First-principles data

When an isolated pair of neutral Si and W atoms (lowest electronic state found, spin-unrestricted) is calculated with scalar-relativistic ωB97M-V (remark: unlike r2SCAN's), the difference between the numbers of majority- and minority-spin electrons at 1 Å is 0.00, the difference between the numbers of majority- and minority-spin electrons at 1.3 Å is 2 and the difference between the numbers of majority- and minority-spin electrons at 1.8 Å is 2.

When the P–Ba pair (neutral atoms, isolated) (lowest electronic state found, spin-unrestricted) is calculated with scalar-relativistic LDA (remark: unlike r2SCAN's), the difference between the numbers of majority- and minority-spin electrons at 0.25 Å is 5, the difference between the numbers of majority- and minority-spin electrons at 0.45 Å is 1 and the difference between the numbers of majority- and minority-spin electrons at 1 Å is 1.

When the F–K pair (neutral atoms, isolated) (lowest electronic state found, spin-unrestricted) is calculated with scalar-relativistic r2SCAN, the difference between the numbers of majority- and minority-spin electrons at 1.6 Å is 0.00 and the difference between the numbers of majority- and minority-spin electrons at 1.8 Å is 0.00.

When an isolated pair of neutral F and Bi atoms (lowest electronic state found, spin-unrestricted) is calculated with scalar-relativistic PBE0 (remark: unlike r2SCAN's), the difference between the numbers of majority- and minority-spin electrons at 0.25 Å is 2 and the difference between the numbers of majority- and minority-spin electrons at 0.35 Å is 2.

When the Rb–Ag pair (neutral atoms, isolated) (lowest electronic state found, spin-unrestricted) is calculated with scalar-relativistic r2SCAN, the difference between the numbers of majority- and minority-spin electrons at 0.3 Å is 2, the difference between the numbers of majority- and minority-spin electrons at 0.4 Å is 2, the difference between the numbers of majority- and minority-spin electrons at 0.45 Å is 4, the difference between the numbers of majority- and minority-spin electrons at 0.5 Å is 2, the difference between the numbers of majority- and minority-spin electrons at 0.6 Å is 2 and the difference between the numbers of majority- and minority-spin electrons at 0.7 Å is 2.

We ran scalar-relativistic ωB97M-V on the N–Hf pair (neutral atoms, isolated) (lowest electronic state found, spin-unrestricted) (remark: unlike r2SCAN's) and found that its difference between the numbers of majority- and minority-spin electrons at 0.45 Å is 1 and its difference between the numbers of majority- and minority-spin electrons at 0.8 Å is 1.

When the Na–Cl pair (neutral atoms, isolated) (lowest electronic state found, spin-unrestricted) is calculated with scalar-relativistic LDA (remark: unlike r2SCAN's), the difference between the numbers of majority- and minority-spin electrons at 0.125 Å is 2, the difference between the numbers of majority- and minority-spin electrons at 0.15 Å is 2, the difference between the numbers of majority- and minority-spin electrons at 0.2 Å is 2, the difference between the numbers of majority- and minority-spin electrons at 0.25 Å is 2, the difference between the numbers of majority- and minority-spin electrons at 0.3 Å is 2 and the difference between the numbers of majority- and minority-spin electrons at 0.4 Å is 2.

We ran scalar-relativistic CCSD(T) on an isolated pair of neutral Fe and Co atoms (lowest electronic state found, spin-unrestricted) (remark: unlike r2SCAN's) and found that its difference between the numbers of majority- and minority-spin electrons at 0.5 Å is 1, its difference between the numbers of majority- and minority-spin electrons at 1.3 Å is 1 and its difference between the numbers of majority- and minority-spin electrons at 1.4 Å is 1.

We ran scalar-relativistic r2SCAN on an isolated pair of neutral Ge and Pt atoms (lowest electronic state found, spin-unrestricted) and found that its difference between the numbers of majority- and minority-spin electrons at 1.4 Å is 0.00, its difference between the numbers of majority- and minority-spin electrons at 1.5 Å is 0.00, its difference between the numbers of majority- and minority-spin electrons at 1.6 Å is 0.00, its difference between the numbers of majority- and minority-spin electrons at 1.8 Å is 0.00 and its difference between the numbers of majority- and minority-spin electrons at 2 Å is 0.00.

We ran scalar-relativistic CCSD(T) on the Mo–Rh pair (neutral atoms, isolated) (lowest electronic state found, spin-unrestricted) (remark: unlike r2SCAN's) and found that its difference between the numbers of majority- and minority-spin electrons at 0.45 Å is 3.

When an isolated pair of neutral C and Ga atoms (lowest electronic state found, spin-unrestricted) is calculated with scalar-relativistic r2SCAN, the difference between the numbers of majority- and minority-spin electrons at 0.4 Å is 1, the difference between the numbers of majority- and minority-spin electrons at 0.45 Å is 1, the difference between the numbers of majority- and minority-spin electrons at 0.5 Å is 1, the difference between the numbers of majority- and minority-spin electrons at 0.6 Å is 1, the difference between the numbers of majority- and minority-spin electrons at 0.7 Å is 1 and the difference between the numbers of majority- and minority-spin electrons at 0.8 Å is 1.

When the P–Cs pair (neutral atoms, isolated) (lowest electronic state found, spin-unrestricted) is calculated with scalar-relativistic CCSD(T) (remark: unlike r2SCAN's), the difference between the numbers of majority- and minority-spin electrons at 0.6 Å is 4, the difference between the numbers of majority- and minority-spin electrons at 1 Å is 0.00 and the difference between the numbers of majority- and minority-spin electrons at 2.4 Å is 0.00.

We ran scalar-relativistic ωB97M-V on the Y–Ag pair (neutral atoms, isolated) (lowest electronic state found, spin-unrestricted) (remark: unlike r2SCAN's) and found that its difference between the numbers of majority- and minority-spin electrons at 0.5 Å is 2.

We ran scalar-relativistic Hartree-Fock on the Ar–As pair (neutral atoms, isolated) (lowest electronic state found, spin-unrestricted) (remark: unlike r2SCAN's) and found that its difference between the numbers of majority- and minority-spin electrons at 0.3 Å is 1.

When the Sr–Re pair (neutral atoms, isolated) (lowest electronic state found, spin-unrestricted) is calculated with scalar-relativistic PBE0 (remark: unlike r2SCAN's), the difference between the numbers of majority- and minority-spin electrons at 1.8 Å is 3.

We ran scalar-relativistic r2SCAN on an isolated pair of neutral Se and Ru atoms (lowest electronic state found, spin-unrestricted) and found that its difference between the numbers of majority- and minority-spin electrons at 1.4 Å is 0.00, its difference between the numbers of majority- and minority-spin electrons at 1.5 Å is 0.00, its difference between the numbers of majority- and minority-spin electrons at 1.6 Å is 0.00, its difference between the numbers of majority- and minority-spin electrons at 1.8 Å is 4 and its difference between the numbers of majority- and minority-spin electrons at 2 Å is 4.

When an isolated pair of neutral F and In atoms (lowest electronic state found, spin-unrestricted) is calculated with scalar-relativistic r2SCAN, the difference between the numbers of majority- and minority-spin electrons at 1.1 Å is 0.00, the difference between the numbers of majority- and minority-spin electrons at 1.2 Å is 0.00, the difference between the numbers of majority- and minority-spin electrons at 1.3 Å is 0.00, the difference between the numbers of majority- and minority-spin electrons at 1.4 Å is 0.00, the difference between the numbers of majority- and minority-spin electrons at 1.5 Å is 0.00 and the difference between the numbers of majority- and minority-spin electrons at 1.6 Å is 0.00.

We ran scalar-relativistic Hartree-Fock on the Mn–Pd pair (neutral atoms, isolated) (lowest electronic state found, spin-unrestricted) (remark: unlike r2SCAN's) and found that its difference between the numbers of majority- and minority-spin electrons at 0.6 Å is 3, its difference between the numbers of majority- and minority-spin electrons at 1 Å is 3, its difference between the numbers of majority- and minority-spin electrons at 1.1 Å is 3 and its difference between the numbers of majority- and minority-spin electrons at 1.3 Å is 5.

When an isolated pair of neutral Se and Cs atoms (lowest electronic state found, spin-unrestricted) is calculated with scalar-relativistic r2SCAN, the difference between the numbers of majority- and minority-spin electrons at 0.7 Å is 1, the difference between the numbers of majority- and minority-spin electrons at 0.8 Å is 1, the difference between the numbers of majority- and minority-spin electrons at 0.9 Å is 1, the difference between the numbers of majority- and minority-spin electrons at 1 Å is 1, the difference between the numbers of majority- and minority-spin electrons at 1.1 Å is 1 and the difference between the numbers of majority- and minority-spin electrons at 1.2 Å is 1.

We ran scalar-relativistic r2SCAN on the O–Pt pair (neutral atoms, isolated) (lowest electronic state found, spin-unrestricted) and found that its difference between the numbers of majority- and minority-spin electrons at 0.5 Å is 2, its difference between the numbers of majority- and minority-spin electrons at 0.6 Å is 2, its difference between the numbers of majority- and minority-spin electrons at 0.7 Å is 2, its difference between the numbers of majority- and minority-spin electrons at 0.8 Å is 2, its difference between the numbers of majority- and minority-spin electrons at 0.9 Å is 2 and its difference between the numbers of majority- and minority-spin electrons at 1 Å is 2.

We ran scalar-relativistic r2SCAN on an isolated system of two neutral tellurium atoms (lowest electronic state found, spin-unrestricted) and found that its difference between the numbers of majority- and minority-spin electrons at 0.8 Å is 2, its difference between the numbers of majority- and minority-spin electrons at 0.9 Å is 2, its difference between the numbers of majority- and minority-spin electrons at 1 Å is 2, its difference between the numbers of majority- and minority-spin electrons at 1.1 Å is 2, its difference between the numbers of majority- and minority-spin electrons at 1.2 Å is 2 and its difference between the numbers of majority- and minority-spin electrons at 1.3 Å is 2.

When the Br–I pair (neutral atoms, isolated) (lowest electronic state found, spin-unrestricted) is calculated with scalar-relativistic LDA (remark: unlike r2SCAN's), the difference between the numbers of majority- and minority-spin electrons at 0.35 Å is 0.00 and the difference between the numbers of majority- and minority-spin electrons at 0.5 Å is 4.

When the Tc–Pd pair (neutral atoms, isolated) (lowest electronic state found, spin-unrestricted) is calculated with scalar-relativistic Hartree-Fock (remark: unlike r2SCAN's), the difference between the numbers of majority- and minority-spin electrons at 0.45 Å is 5, the difference between the numbers of majority- and minority-spin electrons at 0.6 Å is 5, the difference between the numbers of majority- and minority-spin electrons at 0.7 Å is 5 and the difference between the numbers of majority- and minority-spin electrons at 0.8 Å is 5.

When the Kr–Ir pair (neutral atoms, isolated) (lowest electronic state found, spin-unrestricted) is calculated with scalar-relativistic Hartree-Fock (remark: unlike r2SCAN's), the difference between the numbers of majority- and minority-spin electrons at 0.35 Å is 1 and the difference between the numbers of majority- and minority-spin electrons at 2.2 Å is 3.